O solute at the (10-12)[1-210] STGB in hcp Ru (segregant areal density 1.46 nm^-2) was studied in r²SCAN (remark: this method missed its lab check), where its min. E_seg, E(most stable segregation site) − E(most stable site in bulk Ru) equals -1.27 eV.